Simulation summary

[HSE06-D3(BJ)//r2SCAN+rVV10] dimerized Si(100)-(2×1) with one terminal Si-H bond per dimer atom, etch step (*Si)2(*SiH)Si(OH) + H2O2(g) → (*Si)(*SiH)Si(OH)2 + *Si(OH) (H2O2 breaking the Si-Si back bond), 1.18 nm² cell (remark: not checked against measurements): adsorption energy before reaction (negative if bound) = -0.43 eV, reaction energy (from the separated reactants to the product) = -4.16 eV
[RPBE//r2SCAN+rVV10] α-cristobalite SiO2(101) slab with 4.9 single Si–OH groups per square nanometer of surface, reaction O-SiH2(NHtBu)* + NH2 → O-SiH(NHtBu)* + NH3 (hydrogen abstraction by a radical; following O-H* + SiH2(NHtBu)2 → O-SiH2(NHtBu)* + tBuNH2; the grafted Si is bonded to one O of the surface), 1.63 nm² cell (remark: not checked against measurements; no other adsorption site was searched): adsorption energy before reaction (negative if bound) = -0.10 eV
[rev-vdW-DF2//r2SCAN+rVV10] Ge(001)-(2×1) with all other surface sites capped by H, reaction SiH2Br2(g) → SiH2Br* + Br* (dissociative adsorption) at the two atoms of one dimer (bare Ge and bare Ge), 2.56 nm² cell (remark: not checked against measurements): adsorption energy before reaction (negative if bound) = -0.43 eV, reaction energy (from the separated reactants to the product) = -1.46 eV
[HSE06-D3(BJ)//r2SCAN+rVV10] (0001)-oriented beta-Si3N4 with surface concentrations of 6.0 NH2/nm2 and 6.0 NH/nm2, reaction N-Si(SiCl3)Cl2* + NH2 → N-Si(SiCl3)Cl(NH2)* + Cl (ligand's substitution by a radical; following N-H* + Si2Cl6 → N-Si(SiCl3)Cl2* + HCl; the grafted Si is bonded to one NH of the surface; SiCl3 = trichlorosilyl), 1.50 nm² cell (remark: not checked against measurements; a state is metallic, and so sensitive to the k-mesh; its electronic state is in doubt; the surface has already gained unpaired spins): adsorption energy before reaction (negative if bound) = -0.74 eV